| crystal | space group | system | method | bond length H-B (at the defect) [Å] | net spin moment [μB] |
|---|---|---|---|---|---|
| boron nitride | F4̄3m | sulfur incorporated on the nitrogen sublattice complexed with a hydrogen interstitial (S_N–Hᵢ), charge 0, C3v symmetry | DFT (r2SCAN) | 1.139 | 0 |